| Compound | System | Theory | Remark | Log10 of the uptake rate on Cu(111) over that on SiO2 (250 °C) | Log10 of the uptake rate on Cu(111) over that on SiO2 (400 °C) | Log10 of the uptake rate on Cu(111) over that on SiO2 (550 °C) |
|---|---|---|---|---|---|---|
| bare Cu(111) versus amorphous SiO2 with 4.1 OH per nm² | initial uptake of MoCl5 after the inhibitor acetylacetone (enol) (100 Pa; a layer with a one-molecule gap in each cell wherever it stays), precursor at 10 Pa | transition-state theory on optB88-vdW//r²SCAN+rVV10 (no better than guessing on published processes) | r2SCAN+rVV10 missed its lab check on sticking probabilities; first steps on ideal surfaces, not a film's selectivity; one patch of a glass that a learned potential made; the slab has a lower form; this approach missed its lab check on selectivity; uptake on Cu(111) may be too high; uptake on SiO2 may be too low | 0.0 | 0.4 | 0.3 |